the AgCuInGaTe4 (102) surface (space group I-4, #82) was studied in r2SCAN+rVV10, where its surface energy equals 0.5 J/m2.